DFT results

Task: estimate the RPBE ΔSCF on r²SCAN+rVV10 geometries result for a C atom (bonded to N and 2 C; 2.1 Å above the adsorbate-free surface's top heavy atom) of intact adsorbed benzotriazole on Ru(0001), with a quarter layer of O in hcp hollows (2×2) (coverage 0.99 per nm²) (remark: its lab check passed, but had no case like this).
Answer: BE(C 1s) relative to the Fermi edge with single-line experimental calibration 285.31 eV

Q: What does r²SCAN ΔSCF on r²SCAN+rVV10 geometries give for a C atom (in a molecule with no bond to the surface; bonded to 3 H and N; one of 6 alike) of intact adsorbed ZrCp(NMe2)3 on non-crystalline SiO₂ carrying 4.1 Si-CH₃ terminations per nm² of surface (surface concentration Γ = 0.69 nm⁻²) (remark: its lab check passed, but had no case like this; one small patch, and a learned potential made the glass)?
A: The C 1s BE (vs. E_vac of the adsorbate-free surface, one-point calibration to experiment) is 289.92 eV.

Q: What does HSE06 ΔSCF on r²SCAN+rVV10 geometries give for a C atom (bonded to 3 H and C) of intact adsorbed acetic acid on bare amorphous InGaZnO4 (coverage 0.86 per nm²) (remark: its lab check passed, but had no case like this; one small patch, and a learned potential made the glass; at best metastable, as a reacted form is lower)?
A: The C 1s BE (vs. E_vac of the adsorbate-free surface, one-point calibration to experiment) is 291.23 eV.

Q: What does RPBE ΔSCF on r²SCAN+rVV10 geometries give for a C atom (bonded to 3 C and Ru; one of 2 alike) of gaseous bis(ethylcyclopentadienyl)ruthenium (Ru(EtCp)2) (one molecule in free space) (remark: its lab check passed, but lacked some of these elements)?
A: The C 1s CEBE (vs. vacuum, calibrated to one measured line) is 289.88 eV and the C 1s binding energy shift relative to C bonded to 4 H in gas-phase CH₄ is -0.96 eV.

Q: What does PBEsol ΔSCF on r²SCAN+rVV10 geometries give for a C atom (in C9H17HfN2; bonded to 3 H and N; one of 4 alike) of the adsorbed product of the step O-H* + HfCp(NMe2)3 → O-Hf(C5H5)(NMe2)2* + HNMe2 on hydroxylated monoclinic HfO2(-111), with 2.3 terminal OH and 2.3 bridging OH per nm² (coverage 0.76 per nm²) (remark: its lab check passed, but had no case like this; the product may have lower forms)?
A: The C 1s BE (vs. E_vac of the adsorbate-free surface, one-point calibration to experiment) is 290.18 eV.

Task: estimate the PBEsol ΔSCF on r²SCAN+rVV10 geometries result for a C atom (bonded to 2 O and C, and to Ru of the surface) of intact adsorbed EtCOOH on clean RuAl(110) surface (surface concentration Γ = 1.00 nm⁻²) (remark: its lab check passed, but had no case like this).
Answer: BE(C 1s) relative to the Fermi edge with single-line experimental calibration 286.78 eV

Task: estimate the r²SCAN ΔSCF on r²SCAN+rVV10 geometries result for a C atom (in C4F3; bonded to 2 C, and to 3 W of the surface) of reacted hexafluorobutadiene (split into 3 × F (on W) and C4F3 (on W)) on W(110) (clean surface) (surface concentration Γ = 0.88 nm⁻²) (remark: its lab check passed, but had no case like this; other products may be lower).
Answer: BE(C 1s) relative to the Fermi edge with single-line experimental calibration 284.12 eV

Q: What does RPBE ΔSCF on r²SCAN+rVV10 geometries give for a C atom (bonded to 3 H and N; one of 8 alike) of intact adsorbed Zr(NMe2)4 on O-covered Ir(111) (0.25 ML, fcc sites, 2×2) (surface concentration Γ = 0.98 nm⁻²) (remark: its lab check passed, but had no case like this)?
A: The BE(C 1s) relative to the Fermi edge with single-line experimental calibration is 284.45 eV.

Task: estimate the PBEsol ΔSCF on r²SCAN+rVV10 geometries result for a C atom (bonded to O and 3 C; one of 3 alike) of gaseous tris(tert-butoxo)bismuth (Bi(OtBu)3) (one molecule in free space) (remark: its lab check passed, but lacked some of these elements).
Answer: C 1s CEBE (vs. vacuum, calibrated to one measured line) 291.74 eV and C 1s binding energy shift relative to C bonded to 4 H in gas-phase CH₄ 0.90 eV

Task: estimate the HSE06 ΔSCF on r²SCAN+rVV10 geometries result for a C atom (in C6H15O3Si; bonded to 2 H, O and C; one of 2 alike) of reacted Si(OEt)4 (split into C6H15O3Si (on Si) and C2H5O (on Si)) on bare Si(100), with buckled dimers (p(2×2)) (coverage 0.85 per nm²) (remark: its lab check passed, but had no case like this; other products may be lower; less sure, as electrons probably drifted into a level that the hole pulls down).
Answer: C 1s BE (vs. E_vac of the adsorbate-free surface, one-point calibration to experiment) 292.91 eV

Q: What does HSE06 ΔSCF on r²SCAN+rVV10 geometries give for a C atom (in C2H4O; bonded to H, O and C, and to N of the surface) of reacted MeCHO (turned into C2H6NO (with NH2 from the slab, on Si)) on β-Si₃N₄(0001) termination carrying 6.0 NH₂ + 6.0 NH per nm² (surface concentration Γ = 0.67 nm⁻²) (remark: its lab check passed, but had no case like this; other products may be lower)?
A: The C 1s BE (vs. E_vac of the adsorbate-free surface, one-point calibration to experiment) is 291.18 eV.

Q: What does PBEsol ΔSCF on r²SCAN+rVV10 geometries give for a C atom (bonded to 3 H and C; one of 3 alike) of intact adsorbed AlEt3 on clean TiN(100) surface (surface concentration Γ = 0.86 nm⁻²) (remark: its lab check passed, but had no case like this; the hole is probably overscreened in this small cell)?
A: The BE(C 1s) relative to the Fermi edge with single-line experimental calibration is 285.53 eV.

Q: What does r²SCAN ΔSCF on r²SCAN+rVV10 geometries give for a C atom (in C2H5; bonded to 3 H and C, and to Mo of the surface) of reacted GaEt3 (split into C4H10Ga (on Mo) and C2H5 (on Mo)) on Mo(110) (clean surface) (surface concentration Γ = 0.89 nm⁻²) (remark: its lab check passed, but had no case like this; other products may be lower)?
A: The BE(C 1s) relative to the Fermi edge with single-line experimental calibration is 285.04 eV.

Task: estimate the r²SCAN ΔSCF result for a C atom (bonded to 5 Ti at 2.06 to 2.10 Å and 1 Al at 2.07 Å; bonded to the added Al; 1.9 Å into the electrode from the electrode's outer plane) at Al on Ti's site (in the electrode's outer plane) in a stack of Ti₃AlC(001)/amorphous HfO₂/Ti₃AlC(001) (remark: atoms' shifts narrowly missed their lab check; one small model of the interface; the stack's own moments are left out).
Answer: C 1s XPS peak position in binding energy (E_F = 0, calibrated to one measured peak) 282.16 eV and C 1s core-level shift relative to the mean binding energy inside the defect-free electrode 0.07 eV

Task: estimate the PBEsol ΔSCF on r²SCAN+rVV10 geometries result for a C atom (in C6H18N3Zr; bonded to 3 H and N; one of 6 alike) of the adsorbed product of the step O-H* + Zr(NMe2)4 → O-Zr(NMe2)3* + HNMe2 on hydroxylated α-Al₂O₃(0001) surface with 15.3 bridging OH groups per nm² (surface concentration Γ = 0.73 nm⁻²) (remark: its lab check passed, but had no case like this; the product may have lower forms).
Answer: C 1s BE (vs. E_vac of the adsorbate-free surface, one-point calibration to experiment) 289.39 eV

Task: estimate the RPBE ΔSCF on r²SCAN+rVV10 geometries result for a C atom (bonded to 2 H and 2 C; one of 2 alike) of gaseous tetrahydrofuran (THF) (one molecule in free space).
Answer: C 1s CEBE (vs. vacuum, calibrated to one measured line) 290.78 eV and C 1s binding energy shift relative to C bonded to 4 H in gas-phase CH₄ -0.06 eV